Calculations on tetragonal SrMg2Y(110) (P4/mmm) (11.1 Å thick layer) with r²SCAN+SOC yield a surface energy γ of 0.72 J/m². With HSE06, we obtain for a P_Se center (next to 1 Ta and 2 W) in orthorhombic Ta2NbWSe8 (Pmm2) (1 of 16 replaced) an electronic density of states near the Fermi level (within about 0.4 eV) of 0.388 states/eV per atom. Calculations on a Ga_i⁰ center in orthorhombic In5GaP2Sb4 (Pmm2) (cell size N_atoms = 24) with r2SCAN yield a maximum host-atom displacement Δr_max of 0.182 angstrom. Calculations on a P_Si center (site 5 of 5) in monoclinic Ti3Si5C8 (Cm) (1 of 10 replaced) with TPSS (remark: doubtful: it includes the strain energy of another functional's geometry) yield a ΔE_sub of 1.00 eV. Calculations on Na2PbMnCl6 (R3) with PBEsol+DMFT yield a maximum dynamically screened moment of a d shell in the paramagnetic state of 4.871 Bohr magnetons and a largest instantaneous d-electron local moment of 4.884 Bohr magnetons. With WC, we obtain for cubic Ti3Zn2O(001) (P4132) (6.7 Å thick layer) an electron work function of 3.13 eV. Calculations on a Na_Si center in Mn5Si3-type Y5Si3 (1 of 12 replaced) with r2SCAN yield a ΔE_sub of 3.95 eV. Calculations on orthorhombic Cd3HgO4 (Pmn21) with HSE06 (remark: doubtful: it includes the strain energy of another functional's geometry) yield a ΔHf of -0.81 eV atom⁻¹. Calculations on a Ga_Al center (9-fold site) in orthorhombic PdAl3 (Pnma) (1 of 24 replaced) with SOGGA11 yield an electronic density of states near the Fermi level (within about 0.4 eV) of 0.261 states/eV per atom. With r²SCAN+D3(BJ)+SOC, we obtain for a N_S center (site 6 of 6) in trigonal NbSnS3Se (P3m1) (1 of 18 replaced) an electronic density of states near the Fermi level (within about 0.4 eV) of 0.335 states/eV per atom. Calculations on monoclinic LaCu2F6(110) (C2/m) (3.7 Å thick layer) with r2SCAN yield an E_vac − E_VBM of 4.85 eV. With PET-MAD-S 1.6 (machine-learned potential), we obtain for MgCd2Y3Cu3 (Amm2) a ΔHf of -0.31 eV atom⁻¹. Calculations on As substituting for Si in SrCu3Si2 (P63/mmc) (1 in 12) with r2SCAN yield a ΔE_sub of -0.48 eV. With sX-LDA, we obtain for a nanosheet of monoclinic Bi4Sb2SeTe8 (Cm) (1 layer thick) a calculated smallest valence-to-conduction band gap at the same k-point of 1.242 eV. Calculations on the (010) surface of AgCd2GaSe4 (Cm) (10.4 Å film) with PBEsol+D3(BJ) (remark: doubtful: it includes the strain energy of another functional's geometry) yield a surface energy γ of 0.53 J/m². Calculations on TaNbW4Mo10 (P4/mmm) with TM yield a ΔHf of -0.07 eV atom⁻¹.